DFT results

Compound & System & Theory & Remark & Infrared intensity per cell for polarization perpendicular to the surface [km/mol] \\
\hline
2×1-reconstructed (100) face of silicon with one hydrogen atom chemisorbed on every dimer atom & band of the wag of CH2 bonded to two C (one mode per cell) at the reacting site after the step Si-H* + Si(nPr)(OMe)3 → Si-Si(nPr)(OMe)2* + MeOH, A$_{cell}$ = 1.2 nm² & r2SCAN+rVV10 & not checked against measurements; this method's intensities are noisy on Si and Ge, and weak ones by twofold or more; the product may have lower forms & 2.3 \\